{"formula": "ScY3C2Te2", "sg": "P3m1", "case": "at the lattice parameters of Y3ScC2Se2", "xc": "optB88-vdW", "DOS near EF (about ±0.2 eV) [states/eV per atom]": 0.154}
{"formula": "Mn2V", "sg": "I4/mmm", "xc": "BLYP", "DOS near EF (about ±0.2 eV) [states/eV per atom]": 1.279, "average Fermi velocity [10⁵ m/s]": 2.952}
{"formula": "WCo", "sg": "Pmma", "case": "+1.5% biaxial strain in the (001) plane", "xc": "TASK", "DOS near EF (about ±0.2 eV) [states/eV per atom]": 0.814, "average Fermi velocity [10⁵ m/s]": 3.979}
{"formula": "Mo2Ti3", "sg": "I4/mmm", "xc": "HSE12+SOC", "DOS near EF (about ±0.2 eV) [states/eV per atom]": 0.769}
{"formula": "V2S3Se", "sg": "Pm", "xc": "r²SCAN+rVV10", "DOS near EF (about ±0.2 eV) [states/eV per atom]": 0.367, "spin polarisation in the vicinity of the Fermi level [%]": 80.01, "largest local spin magnetic moment μ_spin [μ_B]": 1.149}
{"formula": "Ag2RbH3", "sg": "Immm", "case": "at the lattice parameters of RbNa2H3", "xc": "r²SCAN+D4", "DOS near EF (about ±0.2 eV) [states/eV per atom]": 0.100}
{"formula": "FeMn5", "sg": "P-62m", "case": "+2.25% shear deformation between [11-20] and [1-100]", "xc": "DFT-PBEsol", "DOS near EF (about ±0.2 eV) [states/eV per atom]": 1.240, "E_strain [meV per atom]": 2.385, "stress in shear [GPa]": 3.205}
{"formula": "AgCu2SbTe4", "sg": "I-42m", "case": "+1.5% biaxial strain in the (110) plane, other dimensions held", "xc": "DFT-PBEsol", "DOS near EF (about ±0.2 eV) [states/eV per atom]": 0.316, "E_strain [meV per atom]": 4.771, "direction-averaged in-plane stress σip (positive for tension) [GPa]": 1.693}
{"formula": "Al3AgTi2", "sg": "Cmmm", "case": "+1.5% (010) biaxial strain", "xc": "DFT-HSE06", "DOS near EF (about ±0.2 eV) [states/eV per atom]": 0.291, "E_strain [meV per atom]": 4.531, "direction-averaged in-plane stress σip (positive for tension) [GPa]": 2.945}
{"formula": "WVS4", "sg": "Amm2", "case": "at the lattice parameters of NbWS4", "xc": "rVV10", "DOS near EF (about ±0.2 eV) [states/eV per atom]": 0.310, "spin polarisation in the vicinity of the Fermi level [%]": -68.75, "largest local spin magnetic moment μ_spin [μ_B]": 0.811}
{"formula": "PdLuBa2O6", "sg": "Fm-3m", "xc": "DFT-PBEsol", "DOS near EF (about ±0.2 eV) [states/eV per atom]": 0.892, "VRH shear modulus G [GPa]": 79.59, "Young's modulus E in the Hill approximation [GPa]": 202.2, "elastic tensor component C11 [GPa]": 290.8, "elastic tensor component C12 [GPa]": 74.86, "elastic tensor component C44 [GPa]": 64.78}
{"formula": "TaTi2C3", "sg": "Immm", "xc": "r²SCAN+SOC", "DOS near EF (about ±0.2 eV) [states/eV per atom]": 0.253}
{"formula": "Zn2Si", "sg": "Fm-3m", "xc": "OFR2", "DOS near EF (about ±0.2 eV) [states/eV per atom]": 0.206, "average Fermi velocity [10⁵ m/s]": 10.03}
{"formula": "CoTi2", "sg": "I4/mmm", "case": "pressure: 4 GPa", "xc": "DFT-HSE06", "DOS near EF (about ±0.2 eV) [states/eV per atom]": 0.537, "spin polarisation in the vicinity of the Fermi level [%]": 12.58, "largest local spin magnetic moment μ_spin [μ_B]": 1.616}
{"formula": "Ga2AgZr", "sg": "P4/mmm", "case": "pressure: 6 GPa", "xc": "DFT-r2SCAN", "DOS near EF (about ±0.2 eV) [states/eV per atom]": 0.319, "average Fermi velocity [10⁵ m/s]": 6.920}
{"formula": "HfMo3", "sg": "P4/mmm", "xc": "PBEsol+SOC", "DOS near EF (about ±0.2 eV) [states/eV per atom]": 0.736, "average Fermi velocity [10⁵ m/s]": 5.937}
{"formula": "Sc3SeTe2", "sg": "Immm", "xc": "DFT-PBEsol", "DOS near EF (about ±0.2 eV) [states/eV per atom]": 0.641, "VRH shear modulus G [GPa]": 34.56, "Young's modulus E in the Hill approximation [GPa]": 89.64, "Poisson's ratio (Hill)": 0.297, "longitudinal wave velocity of the polycrystalline aggregate [km/s]": 4.593, "S-wave velocity of the polycrystalline material [km/s]": 2.468}
{"formula": "VW2TaP4", "sg": "P-6m2", "xc": "r²SCAN+SOC", "DOS near EF (about ±0.2 eV) [states/eV per atom]": 0.455}
{"formula": "V5Cu", "sg": "Cmmm", "xc": "r²SCAN+D3(BJ)-ATM", "DOS near EF (about ±0.2 eV) [states/eV per atom]": 0.985}
{"formula": "Ta2Ru2CN", "sg": "Pm", "xc": "vdW-DF-cx", "DOS near EF (about ±0.2 eV) [states/eV per atom]": 0.530}
{"formula": "La2Si3", "sg": "Imm2", "xc": "DFT-r2SCAN", "DOS near EF (about ±0.2 eV) [states/eV per atom]": 0.342, "isotropically averaged Drude plasma energy [eV]": 1.799}
{"formula": "V4GePN2", "sg": "P-6m2", "xc": "DFT-PBEsol", "DOS near EF (about ±0.2 eV) [states/eV per atom]": 0.684, "VRH shear modulus G [GPa]": 107.4, "Young's modulus E in the Hill approximation [GPa]": 277.6, "elastic tensor component C11 [GPa]": 337.0, "elastic tensor component C12 [GPa]": 151.2, "elastic tensor component C13 [GPa]": 168.2}
{"formula": "Ga2SbS4", "sg": "I4/m", "xc": "SCAN", "DOS near EF (about ±0.2 eV) [states/eV per atom]": 0.652}
{"formula": "Y3As2Bi", "sg": "P-3m1", "xc": "r²SCAN+D3(BJ)-ATM", "DOS near EF (about ±0.2 eV) [states/eV per atom]": 0.161}